Calculations on La2Rh4SnGe3 (P-4m2) with r²SCAN yield a reflectance at a wavelength of 450 nm of 43 %, a reflectance at a wavelength of 550 nm of 48 %, a reflectance at a wavelength of 633 nm of 51 % and a reflectance at a wavelength of 650 nm of 51 %.
Calculations on LaZn9In2 (R-3m) with r²SCAN yield a reflectance at a wavelength of 450 nm of 75 %, a reflectance at a wavelength of 550 nm of 77 %, a reflectance at a wavelength of 633 nm of 76 % and a reflectance at a wavelength of 650 nm of 76 %.
Calculations on BaCoRuAs2 (I-4m2) with r²SCAN yield a reflectance at a wavelength of 450 nm of 36 %, a reflectance at a wavelength of 550 nm of 42 %, a reflectance at a wavelength of 633 nm of 45 % and a reflectance at a wavelength of 650 nm of 45 %.
Calculations on Y3Pd2Au (P21/m) with r²SCAN yield a reflectance at a wavelength of 450 nm of 41 %, a reflectance at a wavelength of 550 nm of 50 %, a reflectance at a wavelength of 633 nm of 54 % and a reflectance at a wavelength of 650 nm of 55 %.
Calculations on HfAu4Zn5 (P4/mmm) with r²SCAN yield a reflectance at a wavelength of 450 nm of 57 %, a reflectance at a wavelength of 550 nm of 63 %, a reflectance at a wavelength of 633 nm of 70 % and a reflectance at a wavelength of 650 nm of 71 %.
Calculations on A15 niobium-germanium (Pm-3n) with r²SCAN yield a reflectance at a wavelength of 450 nm of 54 %, a reflectance at a wavelength of 550 nm of 56 %, a reflectance at a wavelength of 633 nm of 57 % and a reflectance at a wavelength of 650 nm of 57 %.
Calculations on La2GaAl3 (Pmm2) with r²SCAN yield a reflectance at a wavelength of 450 nm of 49 %, a reflectance at a wavelength of 550 nm of 46 %, a reflectance at a wavelength of 633 nm of 46 % and a reflectance at a wavelength of 650 nm of 46 %.
With r²SCAN, we obtain for Co2NiCu (P4mm) a reflectance at a wavelength of 450 nm of 60 %, a reflectance at a wavelength of 550 nm of 62 %, a reflectance at a wavelength of 633 nm of 69 % and a reflectance at a wavelength of 650 nm of 71 %.